First-principles data

We ran G0W0@ωB97X-D3(BJ)//ωB97X-D3(BJ) on gaseous OsO2F2 (name: difluorodioxoosmium) (remark: not checked against measurements) and found that its BE of occupied level 7 (levels counted from the highest, degeneracies grouped) is 16.3 eV, its BE of occupied level 8 (levels counted from the highest, degeneracies grouped) is 17.1 eV, its BE of occupied level 9 (levels counted from the highest, degeneracies grouped) is 17.3 eV, its BE of occupied level 10 (levels counted from the highest, degeneracies grouped) is 17.7 eV, its BE of occupied level 11 (levels counted from the highest, degeneracies grouped) is 18.1 eV and its BE of occupied level 12 (levels counted from the highest, degeneracies grouped) is 30.8 eV.
We ran r2SCAN+rVV10 on a C atom (in C8H20N2Si; bonded to 3 C and N; C-C 1.52 to 1.53 Å, C-N 1.52 Å) of reacted SiH2(NHtBu)2 (split into C8H20N2Si (on O and Ru) and 2 × H (on Ru)) on Ru(0001)-p(2×2)-O (θ = 1/4, hcp sites) (surface concentration Γ = 0.57 nm⁻²) (remark: other products may be lower) and found that its Δz above the uppermost heavy atom of the adsorbate-free surface is 2.1 angstrom.
When SiH2Cl2 adsorbed on Ni-terminated δ-Ni2Si(100) (axes b < a < c) precovered with 5.7 CO per nm² (1.05 nm² cell) is calculated with optB88-vdW//rev-vdW-DF2 (remark: the same calculation in rev-vdW-DF2 missed its lab check on clean surfaces; the layer rearranges into a higher form than its reference, and a lower one may exist; an adsorbed state may be short-lived), the binding energy to the surface (negative if bound) is -1.26 eV.
We ran TASK on r2SCAN+rVV10 geometries on 2H-MoTe2 (P63/mmc) with O on 1% of the Te sites (2.6×10²⁰ cm⁻³) (bulk layered crystal, periodic array of neutral dopants, at the undoped r2SCAN+rVV10 lattice, no spin-orbit coupling) (remark: not checked against measurements) and found that its EV(doped) − EV(undoped) with the host cores aligned is 0.037 eV, its unfolded weight at the valence band edge Ev is 95 %, its VBM weight on O is 1.1 %, its conduction-band shift ΔEc relative to the undoped crystal, aligned at the host cores is 0.019 eV, its Bloch spectral weight of the CB edge is 95 % and its fraction of the conduction band edge state on oxygen is 0.2 %.
We ran r2SCAN+rVV10 on the reaction O-Ni(C5H5)* + H2O + H2O → O-Ni(OH)* + CpH + H2O (co-reactant's ligand exchange; following O-H* + NiCp2 → O-Ni(C5H5)* + CpH; the grafted Ni is bonded to one O of the surface) on hydroxylated (101) surface of α-cristobalite SiO2, 4.9 OH nm⁻², all single silanols (cell cross-section 1.63 nm² parallel to the surface) (remark: this method missed its lab check on barriers; a higher saddle may lie on the way; a spin crossing wasn't calculated; the path was followed in a higher electronic state) and found that its forward reaction barrier from the adsorbed state is 1.79 eV, its saddle-point energy relative to the separated reactants is 0.02 eV, its reverse reaction barrier relative to the adsorbed product state is 0.69 eV and its energetic span δE, max(Ej − Ei) with state j after state i, desorption included is 2.56 eV.
When an O atom (bonded to 2 In and 1 Ga; 2.78 Å from the defect) at interstitial H (charge +1; as a hydroxyl; nearest metals Ga at 2.4 Å, In at 2.8 Å, Ga at 2.8 Å, In at 3.0 Å and Ga at 3.1 Å) in amorphous In-Ga-O with In:Ga = 1:2 is calculated with HSE06 on r2SCAN geometries (remark: such values missed their lab check; a learned potential made the glass), the nuclear quadrupole coupling constant C_Q of ¹⁷O is 6.18 MHz.
When an yttrium-on-hafnium substitution neighboring a nitrogen-on-oxygen substitution in hafnon (hafnium silicate) (charge 0, Cs symmetry, local vibrational mode: the only one, mainly a stretch of Si-N, in a phonon gap) is calculated with DFT (r2SCAN) (remark: its lab check passed, but had no case like this), the harmonic vibrational wavenumber is 851 1/cm, the localised-mode wavenumber in the harmonic approximation for ¹⁵N rather than ¹⁴N on the defect's N site is 830 1/cm and the harmonic wavenumber for ²⁸Si → ³⁰Si substitution at a site 1.75 Å from the N atom of the defect is 845 1/cm.
When the etch step (*Ge)GeH2Cl → *GeCl + GeH2(g) (GeH2 leaving) on Ge(111) surface with each topmost Ge atom bonded to one H atom (computational cell spanning 1.25 nm² in the surface plane) is calculated with HSE06-D3(BJ)//r2SCAN+rVV10 (remark: its k-points omit Γ, so the gap may be too wide), the computed E_gap (thin slab, incl. surface states, before reaction) is 1.82 eV, the vacuum-aligned HOMO level of the starting slab is -5.11 eV, the energy of the lowest unoccupied state of the initial slab, referenced to vacuum is -3.29 eV, the computed electronic band gap of the thin slab model at the end of the step, including surface states, with any evolved gas removed is 1.82 eV, the highest occupied eigenvalue of the reacted slab, referenced to the vacuum level, with no gas-phase products present is -5.18 eV and the slab LUMO energy vs. vacuum after reaction, with any gas-phase product removed is -3.36 eV.